Simulation summary

## bare (110) face of molybdenum, reaction MoO2Cl2 → MoO2Cl* + Cl* at a full inhibitor layer of butylamine (bound by BuNH2 → C4H10N* + ½ H2; 5.9 per nm²), 10 Pa gas pressure, 1.54 nm² cell
transition-state theory on optB88-vdW//r2SCAN+rVV10 results
remark: not checked against measurements; from a constrained structure, not a true saddle; the inhibitors move aside, over an unknown barrier; the rate leaves out the wait in a deeper state, so may be far too fast; the top may be a constrained point on the way into the layer; with estimated vibrations
log10(k_rev/s⁻¹) at 400 °C: -15.0
log10 of the reactive sticking coefficient at 400 °C: -16.9